Computed values

Formula	Symmetry	Case	Method	Remark	Result
HfZr₃Ti₄N₄	Pm, No. 6	neutral nitrogen vacancy (V(N)) (next to 5 Ti and 1 Zr), 24-atom simulation cell, with respect to the elemental phases	r2SCAN	-	defect formation enthalpy ΔHf 4.33 eV
MgTi₅N₆ (010) surface	C2/m, No. 12	8.9 Å slab	r2SCAN	-	density of states N(E) averaged over approximately EF ± 0.2 eV 0.391 states/eV per atom
Co₄NiIn₅	P4/mmm, No. 123	-	r2SCAN	doubtful	GH 63.03 GPa; Hill-averaged Young's modulus 162.6 GPa; elastic constant C11 184.5 GPa; elastic constant C12 105.6 GPa; elastic constant C13 99.32 GPa; elastic constant C33 183.6 GPa
Rh₂Pt (0001) surface	P3̄m1, No. 164	13.2 Å slab	HSE03+SOC	-	calculated bandgap 0.00 eV
SnAg	P63/mmc	-	r2SCAN+SOC	-	density of states N(E) averaged over approximately EF ± 0.4 eV 0.373 states/eV per atom
ZrVMoGa4	I-4m2	-	HSE06	-	calculated bandgap 0.00 eV
CsAsH	C2/m, No. 12	neutral hydrogen vacancy (V(H)), 54-atom simulation cell, with respect to the elemental phases	HSE06	doubtful: it includes the strain energy of another functional's geometry	defect formation enthalpy ΔHf 0.54 eV
Pd2Sn	P-62m	(10-10) surface, 12.8 Å film	BEEF-vdW	-	density of states N(E) averaged over approximately EF ± 0.2 eV 0.315 states/eV per atom